Simulation summary

Task: estimate the r²SCAN+rVV10 result for BaIrP (space group P213).
Answer: formation energy -1.08 eV/atom

Q: What does r²SCAN give for Fe5Si2P (space group No. 140)?
A: The formation energy is -0.12 eV/atom.

Task: estimate the r²SCAN result for AcMgTl2 (space group Fm-3m).
Answer: formation energy -0.34 eV/atom

Q: What does r²SCAN+U give for InVO4 (space group Cmcm)?
A: The formation energy is -2.21 eV/atom.

Task: estimate the PBE result for GeTa3Te6 (space group No. 36).
Answer: formation energy -0.37 eV/atom

Task: estimate the r²SCAN result for BiSc3Te3 (space group No. 11).
Answer: formation energy -1.24 eV/atom

Task: estimate the r²SCAN result for Lu2AsH3 (space group P-3m1).
Answer: formation energy -0.97 eV/atom

Q: What does PBE give for Sr2Pt3O8 (space group No. 166)?
A: The formation energy is -1.34 eV/atom.